Q: What does PBE give for F6 K1 Rb1 Rh1 in F-43m, No. 216?
A: The total magnetic moment per atom is 0.11 μB/atom.

Task: estimate the PBEsol result for L10 MnNi in P4/mmm, No. 123 (at 3 GPa).
Answer: total magnetic moment per atom 0.00 μB/atom

Task: estimate the PBE+D3(BJ) result for Br6 Co1 Ru1 in P-31m, No. 162.
Answer: total magnetic moment per atom 0.12 μB/atom

Q: What does PBEsol give for SrFe2GeO6 in P4/mmm (at 2 GPa)?
A: The total magnetic moment per atom is 0.63 μB/atom.

Task: estimate the PBE+U result for Ca1 Co1 O2 in P4/mmm, No. 123.
Answer: total magnetic moment per atom 0.63 μB/atom

Task: estimate the PBE+U result for Co1 F6 Rb1 Rh1 in Imma, No. 74.
Answer: total magnetic moment per atom 0.00 μB/atom

Task: estimate the PBEsol result for PdNi6Al in P4/mmm (+0.8% biaxial strain in the (001) plane).
Answer: total magnetic moment per atom 0.30 μB/atom

Task: estimate the PBE result for MnCoPd2 in Pmmm (+1% uniaxial strain along [001]).
Answer: total magnetic moment per atom 1.59 μB/atom